First-principles data

DFT (r2SCAN) run on Sr₂Sb₂BiP (No. 74) finished: average distance from Bi to the nearest atom = 2.858 Å